Calculated properties

Ba2CaCu2Si2 (space group R-3m) by r2SCAN+rVV10 => mass density 4.17 g cm⁻³, decomposition energy (negative if stable) 47 meV per atom, atomization energy per atom 3.87 eV/atom, total DOS at the Fermi energy 0.40 per eV per atom
NaSiNS (space group Pca21) by r²SCAN => ΔEf -1.24 eV/atom
V2IrB2 (space group Pnnm) by r²SCAN => mass density 10.36 g cm⁻³, decomposition energy (negative if stable) 48 meV per atom, atomization energy per atom 6.50 eV/atom, total DOS at the Fermi energy 0.50 per eV per atom
magnesium gallate (space group Imma) by HSE => average volume per atom 10.2 Å^3/atom